DFT-LDA gives La2ScCr (Pmm2) a density of states within about 0.2 eV of the Fermi level of 1.330 states/eV per atom, a spin polarisation near the Fermi level of -16.46 % and a largest spin moment on one atom of 2.866 μB.
PET-MAD-S 1.6 (machine-learned potential) gives a two-dimensional crystal of Bi2S3 (uniaxial strain ε_xx = +1.5%, x ∥ shortest lattice vector) an energy relative to the unstrained cell of 1.106 meV/atom and a uniaxial stress, positive in tension of 0.851 N/m.